First-principles data

With HSE06, we obtain for Sc3GeN2 [C2/m] a calculated electronic band gap of 0.00 eV.